Calculated properties

FeB-type TiSi in Pnma, Bi substituting for Si, 25% Bi / DFT-PBEsol / mean density of states in a window of roughly ±0.4 eV centred on E_F: 0.526 states/eV per atom
In3GaSe4 in Cm, sheet, 2 layers / HSE06@PBE (remark: doubtful) / IP: 6.06 eV
MnBi2Te4 in R-3m / vdW-DF-cx / magnetization M: 0.71 μB per atom
MgSiN2 (magnesium silicon nitride) in P3m1, (11-20) facet, 7.8 Å thick film / PBE0@PBE / IP: 6.11 eV